DFT results

r2SCAN+rVV10 gives Pnma YCuS2(100) on Pna21 ZnCl2(010) a work of separation of 0.80 J/m², a shortest distance across of 2.24 Å and an interface dipole of -0.89 eV.